Simulation summary

compound, space group, functional, result
NaMnSeS, "Pmmn, #59", r2SCAN meta-GGA, largest sphere-integrated spin magnetisation 3.67 μB
La3Ni2Al2, Pbcm, r2SCAN meta-GGA, mean La Bader volume 25.0 Å3; mean Ni Bader volume 22.2 Å3; mean Al Bader volume 21.0 Å3
Fe₉Co₇, "Pm3̄m, #221", r2SCAN meta-GGA, total magnetic moment per atom 2.41 μB/atom
Eu₂YTaO₇, "Cmcm, #63", r2SCAN meta-GGA, absolute local spin moment on Eu including SOC 5.90 μB; total spin magnetic moment with spin-orbit coupling 11.95 μB per formula unit